Formula; System; Theory; Remark; +2/+1 trap level above the valence band edge of amorphous InGaZnO4 [eV]
interstitial Zn near the a-SiO2/a-InGaZnO4 interface (model 2); 3.9 Å into the amorphous SiO2 from interface 2, bonded to 3 O at charge +2, unbonded at charge 0; r2SCAN meta-GGA; "one site in one model; one charge is only metastable; not converged with the cell's size; its depth differs with its charge; the same calculation in HSE06 missed its lab check"; 3.04
O vacancy with 2 added F atoms near the amorphous Al2O3/amorphous InGaZnO4 interface; 0.7 Å into the a-InGaZnO4 from interface 2; HSE06 hybrid DFT; "one site in one model; a metastable level; involves a charge at which the stack's own anions bond to each other; this method missed its lab check"; 1.41
an O vacancy with added H near the interface of amorphous HfO2 on amorphous InGaZnO4; 2.0 Å into the amorphous InGaZnO4 from interface 2; r2SCAN meta-GGA; "one site in one model; a metastable level in HSE06; the glass itself may hold the carrier; the passivant doesn't stay bonded at the defect; its depth differs with its charge; the same calculation in HSE06 missed its lab check"; 1.33